Formula & Space group & Method & Bulk over shear modulus & Longitudinal sound speed [km/s] & Transverse sound speed [km/s] & Mean sound speed [km/s] & Debye temperature [K] & Minimum lattice thermal conductivity [W/(m K)] \\
\hline
AuCa$_{2}$As & Fm-3m & r²SCAN & 1.69 & 4.02 & 2.31 & 2.57 & 267 & 0.59 \\